DFT results

Compound & Space group & Functional & Result \\
\hline
Er4Os7Ge6 & Im-3m & r2SCAN meta-GGA & G 96 GPa; Young's modulus 247 GPa \\
CeV2O7 & Pa-3 & r2SCAN+U & magnetic moment 0.0 Bohr magnetons per atom \\